Computed values

OH-covered wurtzite ZnO(0001) with 5.6 bridging OH groups per nm², reaction O-In(acac)2* + H2O → O-In(OH)(acac)* + Hacac (co-reactant's ligand exchange; following O-H* + In(acac)3 → O-In(acac)2* + Hacac; the grafted In is bonded to one O and one OH of the surface), surface cell area 1.08 nm²
functional: RPBE//r2SCAN+rVV10
remark: r2SCAN+rVV10 missed its lab check on barriers; a lower path may exist; the polar slab has an unscreened field
E$_a$,fwd, largest local-minimum-to-saddle rise: 0.83 eV
apparent barrier referenced to separated reactants: 0.35 eV
backward barrier from an intermediate: 0.81 eV
overall barrier height, largest energy difference between any state and a later, higher one, counting desorption: 0.83 eV

sapphire (Al$_2$O$_3$), phosphorus atom occupying an aluminum lattice site (PAl), charge -1, C3 symmetry, atom: the defect's P, with 3 O as neighbours
functional: PBEsol at r2SCAN's lattice
Einstein wavenumber ν̃_E in the stiffest direction with the remaining atoms held fixed: 332 1/cm

non-crystalline In–Ga–Zn oxide with [In]:[Ga]:[Zn] = 4:1:1, pristine
functional: r2SCAN ΔSCF
remark: such values missed their lab check; a learned potential made the glass
sample-averaged shift in mean BE(O 1s) − BE(Ga 2p) from crystalline β-Ga$_2$O$_3$, 7 quenched samples: -0.44 eV
mean O 1s minus Ga 2p BE difference, change relative to crystalline β-Ga$_2$O$_3$ (min over 7 quenched samples): -0.57 eV
maximum over 7 quenched samples of the change in the average O 1s minus Ga 2p binding-energy separation relative to crystalline β-Ga$_2$O$_3$: -0.32 eV
1-sigma scatter of the change in the average XPS binding energy difference O 1s − Ga 2p (7 quenched samples): 0.08 eV
shift of the mean BE(O 1s) − BE(In 3d) versus crystalline In$_2$O$_3$, averaged over 7 quenched samples: 0.00 eV
lowest value over 7 quenched samples of the change in the mean O 1s less In 3d binding-energy difference relative to crystalline In$_2$O$_3$: -0.09 eV

Si(001)-(2×1) with its outermost layer of Ge, otherwise bare, band of the antisymmetric Si-H stretch of SiH2 bonded to two Ge (one mode per cell) at the reacting site before the step SiH2* → SiH* + H* (bridging neighbouring atoms of two dimers in one row (Ge and Ge)), 2.4 nm² supercell
functional: r2SCAN+rVV10
mean bond distance of the stretching bonds: 1.491 angstrom
bond-parallel Cartesian force constant k$_∥$ between the two bonded atoms: 16.3 eV/Å²